First-principles data

bixbyite indium(III) oxide, Cd on the In site (Cd_In), charge +1, spin 1, on the In site with 6 O at a mean 2.19 Å, about C2 symmetry, nucleus: In with 6 O at 2.15 to 2.27 Å, 2.27 Å from the atom with the most spin, mean of 2 alike / DD-PBE0 on HSE06 geometries (remark: a lower, rearranged state exists) / ¹¹⁵In nuclear quadrupole coupling constant 168 MHz / Voronoi spin population of the atom -0.005 electrons